Calculated properties

transition-state theory on r²SCAN+rVV10 (no better than guessing on published processes) run on disordered RuO2 layer on Ru(0001), with 3.8 OH per nm² (a model of ruthenium's native oxide) versus amorphous Si3N4 with 4.3 NH2 and 4.3 NH per nm², initial uptake of tris(acetylacetonato)ruthenium with no inhibitor, p_precursor = 10 Pa (remark: this method missed its lab check on sticking probabilities; first steps on ideal surfaces, not a film's selectivity; one patch of a glass that a learned potential made; the limits are for a further step that takes 1 s or no time; the slab has a lower form; this approach missed its lab check on selectivity; uptake on oxidised Ru may be too low) finished: lower bound on log10 of the oxidized Ru:Si3N4 uptake-rate ratio at 150 °C = 11.6, upper end of the estimated range of log10 of the oxidized Ru to Si3N4 uptake rate ratio at 150 °C = 14.2